DFT results

crystal; space group; system; functional; cubic-to-harmonic force ratio in percent at classical thermal displacements; percentage share of four-phonon interactions in the scattering of heat-conducting phonons; percentage contribution of tunneling to thermal conductivity
SmMoO₄Cl; C2/m; at T = 300 K; r2SCAN meta-GGA; 14; 24; 16
palladium selenite; C2/m; at T = 300 K; r²SCAN+rVV10; 15; 18; 5